With optB88-vdW, we obtain for NbCo2Zn in Fm-3m (+1.2% biaxial strain in the (001) plane) a N(E) within ~0.2 eV of EF of 0.726 states/eV per atom, an average band velocity magnitude at EF of 2.175 10⁵ m/s, a spin polarization near EF of 44.17 % and a largest on-site spin moment of 0.494 μB.

With HSE06, we obtain for EuRhSi in P4/nmm (remark: doubtful: it relaxed to a cell whose proportions differ from the given one's by over 8%) a N(E) within ~0.2 eV of EF of 0.372 states/eV per atom, a spin polarization near EF of -8.34 %, a Hill shear modulus of 35.80 GPa, a polycrystalline Young's modulus (Hill) of 82.67 GPa, a c11 of 156.8 GPa and a c12 of 52.45 GPa.

With HSE06, we obtain for LaAg4Al2 in I4/mmm, tetragonal a N(E) within ~0.2 eV of EF of 0.309 states/eV per atom.

Calculations on Mn5Si in Cmmm, orthorhombic with AM05 yield a N(E) within ~0.2 eV of EF of 1.226 states/eV per atom, a spin polarization near EF of 44.85 % and a largest on-site spin moment of 2.205 μB.

Calculations on CaNi3Al2 in P6/mmm with r2SCAN yield a N(E) within ~0.2 eV of EF of 0.317 states/eV per atom, an unscreened plasma energy averaged over polarisation directions of 4.987 eV, a free-carrier plasma energy in the ab plane of 2.694 eV, a c-axis Drude plasma frequency of 7.751 eV, a direction-averaged ρλ of 14.60 10⁻¹⁶ Ω m² and a basal-plane resistivity scaling figure of merit (ρ0λ) of 37.16 10⁻¹⁶ Ω m².

With BLYP, we obtain for TaReSi in P-62m a N(E) within ~0.2 eV of EF of 0.659 states/eV per atom.

With v2-sregTM, we obtain for Ga5N2AsSb2 in R3m, rhombohedral a N(E) within ~0.2 eV of EF of 0.155 states/eV per atom.

Calculations on C15 ZrCr2 in Fd-3m, cubic with HSE06 yield a N(E) within ~0.2 eV of EF of 0.414 states/eV per atom.

With optB88-vdW, we obtain for Ca2Rh3Pd in R-3m, rhombohedral (in the unit cell of Ca2Rh3Ni) a N(E) within ~0.2 eV of EF of 0.720 states/eV per atom.

With PBEsol, we obtain for Ti3Ir2NiSi3 in P-62m, hexagonal a N(E) within ~0.2 eV of EF of 0.876 states/eV per atom, a Hill shear modulus of 78.16 GPa, a polycrystalline Young's modulus (Hill) of 208.9 GPa, a c11 of 328.2 GPa, a c12 of 202.6 GPa and a c13 of 144.9 GPa.

Calculations on Ru2IrNi2Al5 in P4mm, tetragonal (uniaxial strain ∥ [100]: +3%) with rVV10 yield a N(E) within ~0.2 eV of EF of 0.429 states/eV per atom.

Calculations on Nb3V2CN4 in P3m1, trigonal with HSE06 yield a N(E) within ~0.2 eV of EF of 0.245 states/eV per atom.

With optB88-vdW, we obtain for ScPtF6 in P-1, triclinic a N(E) within ~0.2 eV of EF of 0.525 states/eV per atom.

With HISS, we obtain for Hf2Nb2Al3 in P6/mmm, hexagonal (in the unit cell of Hf2Zr2Al3) a N(E) within ~0.2 eV of EF of 0.456 states/eV per atom.

Calculations on ZnAsS in Pmn21, orthorhombic with LDA yield a N(E) within ~0.2 eV of EF of 0.296 states/eV per atom.

Calculations on Zr2Ti2CoIrSi4 in C222, orthorhombic with PBEsol yield a N(E) within ~0.2 eV of EF of 0.761 states/eV per atom, a spin polarization near EF of 2.53 %, a Hill shear modulus of 61.75 GPa, a polycrystalline Young's modulus (Hill) of 165.2 GPa, a largest on-site spin moment of 0.620 μB and a Poisson's ratio νH in the Hill approximation of 0.337.

With HSE06, we obtain for Co2Ni3Ag in P4/mmm (+0.75% biaxial strain in the (001) plane) a N(E) within ~0.2 eV of EF of 0.304 states/eV per atom, a spin polarization near EF of -24.83 %, a largest on-site spin moment of 2.012 μB and a mean in-plane stress (negative in compression) of -1.548 GPa.

With LDA, we obtain for ordered Zr0.5Ti0.5N in Pmmn, orthorhombic a N(E) within ~0.2 eV of EF of 0.363 states/eV per atom.

Calculations on Zr4AgGa in I422 (-1.6% uniaxial strain along [100]) with LDA yield a N(E) within ~0.2 eV of EF of 1.176 states/eV per atom.

Calculations on FeCu4S4 in I-42m, tetragonal (under 1.5 GPa) with HSE06 yield a N(E) within ~0.2 eV of EF of 0.250 states/eV per atom, a spin polarization near EF of 94.04 % and a largest on-site spin moment of 3.581 μB.

Calculations on TiPt2S2Se4 in P3m1, trigonal (under biaxial strain of -1.5% in the (0001) plane, other dimensions fixed) with optB88-vdW yield a N(E) within ~0.2 eV of EF of 0.237 states/eV per atom.

Calculations on Sn3S5Te in P3m1, trigonal with r²SCAN+rVV10 yield a N(E) within ~0.2 eV of EF of 0.149 states/eV per atom.

Calculations on W2Re in Cmmm, orthorhombic with BLYP yield a N(E) within ~0.2 eV of EF of 0.764 states/eV per atom.

With rVV10, we obtain for TiSTe in P-3m1, trigonal (-1.5% equibiaxial strain in (0001)) a N(E) within ~0.2 eV of EF of 0.533 states/eV per atom, a strain energy of 3.900 meV atom⁻¹ and a mean in-plane stress (negative in compression) of -1.845 GPa.